Calculated properties

- NaZr27Bi18N18 (P3m1), (0001) surface: r2SCAN surface energy per unit area 0.09 J/m2
- SrCu9Si4 (I4/mcm), (112) surface: r2SCAN surface energy per unit area 1.50 J/m2
- Ba3Sr3CuSb2 (P-62m), (21-30) facet: r2SCAN (remark: perhaps lowered by a distortion) surface energy per unit area 0.47 J/m2
- Dy2Ti2O7 (Fd-3m), (110) facet: r2SCAN surface energy per unit area 1.32 J/m2
- PdSb2 (Pa-3), (100) surface: r2SCAN surface energy per unit area 0.61 J/m2
- La3As5O12 (R3), (11-20) facet, alternate slab termination: r2SCAN (remark: perhaps lowered by a distortion) surface energy per unit area 0.71 J/m2
- Ni5Si4 (P21/m), (201) surface, no spin: r2SCAN surface energy per unit area 2.01 J/m2
- Tl2Si4O9 (P63/m), (11-23) surface: r2SCAN surface energy per unit area 1.19 J/m2
- Sc4CuAu3 (Im-3m), (111) facet: r2SCAN surface energy per unit area 1.42 J/m2
- Cd3Al2Si3P8 (Pc), (100) facet: r2SCAN+rVV10 surface energy per unit area 0.91 J/m2
- Zr6ON2 (Pnnm), (013) facet: r2SCAN surface energy per unit area 2.45 J/m2
- ZnBe4Se5 (P21), (10-2) surface: r2SCAN+rVV10 surface energy per unit area 0.63 J/m2
- Ag12Cu4SbBr15 (Fmm2), (100) facet: r2SCAN surface energy per unit area 0.01 J/m2
- K2MgCl4 (Fd-3m), (100) facet: r2SCAN+rVV10 (remark: may be polar) surface energy per unit area 0.65 J/m2
- TiNbGaGe3 (C2), (11-1) facet: r2SCAN surface energy per unit area 1.47 J/m2
- MgIn2O4 (Imma), (103) facet: r2SCAN surface energy per unit area 1.43 J/m2
- ThTiO4 (I4_1/a), (103) facet: r2SCAN surface energy per unit area 1.25 J/m2
- Pd8Au7In3 (Amm2), (010) facet: r2SCAN+rVV10 surface energy per unit area 1.62 J/m2
- LiFeO2 (Pnma), (100) facet: r2SCAN surface energy per unit area 1.26 J/m2
- GeSi3 (P-3m1), (0001) facet: r2SCAN+rVV10 surface energy per unit area 1.42 J/m2
- MnAl (Pmma), (102) surface: r2SCAN surface energy per unit area 1.70 J/m2
- NaPd2Pt6Si6 (Cmm2), (021) facet: r2SCAN surface energy per unit area 1.14 J/m2
- MnPtB (Cmcm), (101) facet: r2SCAN surface energy per unit area 1.68 J/m2
- Al5Si18C20PN4 (Pm), (110) surface: r2SCAN (remark: may be polar) surface energy per unit area 3.12 J/m2